Calculated properties

Q: What does PET-OMAD-S+D3(BJ) (machine-learned potential) give for a sheet of In2S3 (Cm) (1 layer)?
A: The cleaving energy is 0.53 J m-2.